Simulation summary

| Formula | Symmetry | Theory | V/N [A^3/atom] |
|---|---|---|---|
| RhBr₃ | #12 | r²SCAN+rVV10 | 25.8 |